Simulation summary

* Ti2Ni3Cu3 (R32): EAM (force field) mean atomic volume 13.2 Å3/atom
* Ga3NPSb (Cm): GGA-PBEsol mean atomic volume 18.9 Å3/atom
* Sn2PtSe6 (C2/m): r²SCAN+rVV10 mean atomic volume 24.8 Å3/atom
* CaMnF6 (Fm-3m): HSE mean atomic volume 16.8 Å3/atom